{"formula": "a-In-Ga-O (cation ratio In:Ga = 1:2)", "case": "O atom (bonded to 3 Ga; 2.76 Å from the defect) at an O vacancy holding one H (charge -1; as H on metal; the missing O was bonded to 3 Ga; nearest metals Ga at 1.9 Å, Ga at 2.1 Å, Ga at 2.4 Å, Ga at 2.7 Å and Ga at 3.4 Å)", "xc": "HSE06 on r2SCAN geometries", "remark": "such values missed their lab check; a learned potential made the glass; it may ionize in a larger cell; metals trap two of the electrons, and in HSE06 such forms are almost never as stable as charge +1", "C_Q(¹⁷O) [MHz]": 4.94}
{"formula": "the reaction Si2H6* → 2 SiH3* on Si-terminated PtSi(011) (axes b < a < c) precovered with 15.8 Si per nm²", "case": "1.58 nm² cell", "xc": "harmonic transition-state theory on optB88-vdW//rev-vdW-DF2", "remark": "the same calculation in rev-vdW-DF2 missed its lab check on clean surfaces' barriers; the surface itself rearranges; the layer rearranges into a lower form than its reference; the search may have missed a lower arrangement of the layer", "log10 of the reverse reaction rate per site in s⁻¹ at unit coverages and 300 °C": -10.9}
{"formula": "the reaction SiH3Cl* → SiH2Cl* + H* on Si-terminated CoSi2(111) precovered with 6.3 CH2CHCH2 per nm²", "case": "1.12 nm² cell", "xc": "harmonic transition-state theory on rev-vdW-DF2", "remark": "this method missed its lab check on clean surfaces' barriers; the barrier may be too high, as the path starts above the reactants' lowest state; the surface itself rearranges; the layer rearranges into a higher form than its reference, and a lower one may exist; the search may have missed a lower arrangement of the layer; a lower path may have been missed; DFT didn't follow the whole path", "common logarithm of the reaction probability per surface collision from the gas phase at 300 °C, layer blocking not included": -19.4}
{"formula": "pristine Ni(111) slab", "case": "band of the symmetric Ni-Mo stretch of Mo bonded to Cl, three Ni and two O (mixed with the motion of the slab's own bonds; one mode per cell) at the reacting site after the step MoO2Cl2 → MoO2Cl* + Cl*, lateral cell size 0.8 nm²", "xc": "rev-vdW-DF2", "remark": "not checked against measurements; the product may have lower forms", "IR intensity per cell with the field normal to the surface [km/mol]": 0.3}